r2SCAN predicts that the (110) surface of Cs2CrF6 in Fm-3m (9.4 Å film) has a largest atomic spin magnetic moment of 1.713 μB.
MS-B86bl predicts that In substituting for Sn in AgCuHgSnS4 in I-4 (1 in 4) (remark: doubtful: it includes the strain energy of another functional's geometry) has an energy of substitution of -0.16 eV.
LDA (VWN) gives CuY3(110) in P4/mmm, no. 123 (thickness t = 12.2 Å) a calculated band gap Eg of 0.00 eV.
MACE-MPA-0 (machine-learned potential) gives Al3PtTi2 in P6_3/mmc, no. 194 a heat of formation of -0.71 eV/atom.
HSE06 gives InCa3O in P6_3/mmc, no. 194 a calculated band gap Eg of 0.00 eV.
r2SCAN predicts that a neutral hafnium-on-titanium antisite in RhTi3Hf2 in R-3m, no. 166 (supercell size: 24 atoms) has an average outward movement of the atoms coordinating the defect site of 0.034 Å and a max. displacement of host atoms of 0.052 Å.
r²SCAN+rVV10 gives IrMgGe(100) in P4/nmm, no. 129 (thickness t = 12.2 Å) a work function φ of 4.39 eV.
MGGAC predicts that Ge substituting for Tl in TlGaF6 in R-3 (1 in 4) (remark: doubtful) has a total spin magnetic moment of the cell of 0.386 μB and a largest atomic spin magnetic moment of 0.069 μB.
r2SCAN predicts that a neutral vacant zinc site (site 2 of 3) in ordered Mg0.25Zn0.75Cu in P4/mmm, no. 123 (32-atom cell, chemical potentials of the pure elements) has a ΔEf of 1.71 eV.
r2SCAN gives CaCs2Se2 in Ibam, no. 72 a harmonic mean of the directional hole effective masses of 1.223 m_e.
r2SCAN predicts that Zr5Te4(001) in I4/m, no. 87 (thickness t = 3.8 Å) has a surface energy per unit area of 1.08 J m⁻².
WC gives CoTi3Zr3Se2 in P-62m, no. 189 a N(E) within ~0.4 eV of EF of 0.828 states/eV per atom.
HSE06 predicts that a neutral iron-on-aluminum antisite (14-fold site) in Al8Fe4Zr in C2/m, no. 12 (26-atom cell, chemical potentials of the pure elements) (remark: doubtful: it includes the strain energy of another functional's geometry) has a ΔEf of 0.24 eV.
PET-MAD-S 1.6 (machine-learned potential) predicts that a phosphorus dopant on an arsenic site (4-fold site) in NiCoLaAs2 in Cmme, no. 67 (substitution level 1/12) has an energy of substitution of -0.61 eV.
PBEsol predicts that Ni2RhTe6(10-10) in P-31m, no. 162 (thickness t = 11.6 Å) has a surface energy per unit area of 0.77 J m⁻².
r²SCAN+rVV10 gives Ti5Mg(11-20) in P-6m2, no. 187 (thickness t = 7.3 Å) a calculated band gap Eg of 0.00 eV.
HSE06 gives a sheet of ZrTe (remark: doubtful) an electron affinity (EA) of 3.66 eV.
r2SCAN predicts that a neutral vacant yttrium site (next to 6 S) in Y3SeS2 in P-3m1, no. 164 (supercell size: 24 atoms) has an average outward movement of the atoms coordinating the defect site of 0.020 Å and a max. displacement of host atoms of 0.071 Å.
r2SCAN predicts that TaYN2 in R-3m, no. 166 has an a-axis lattice constant of 3.234 Å, a unit-cell parameter c of 16.10 Å, a calculated density of 10.17 g/cm3, an average nearest-neighbor distance ⟨dNN⟩ of 2.257 Å and a closest atom–atom distance of 2.210 Å.
HSE06@PBE predicts that the (100) surface of TeSe5 in C2 (21.1 Å film) has an E_vac − E_VBM of 5.74 eV.
HSE06 gives a (010) film of Ba5ZnIn2 (about 7 Å thick (on the ordered crystal's own axes), with La for the outermost Ba) a work function φ of 2.53 eV.
PBEsol gives Zr4TiZn in Cmmm a heat of formation of -0.05 eV/atom.
MACE-MPA-0 (machine-learned potential) gives a neutral La vacancy (next to 1 Cu, 3 La and 12 Pd) in La3Pd8Cu in Cm (36-atom cell, from the pure elements) a ΔEf of 2.12 eV.
HSE06 gives a silver dopant on an aluminum site in delafossite cuprous aluminate in R-3m, no. 166 (substitution level 1/16) an a-axis lattice constant of 2.880 Å, a unit-cell parameter c of 16.95 Å, an average bond length at the dopant site (6 nearest neighbors) of 2.120 Å and a change in average atomic volume of 1.897 %.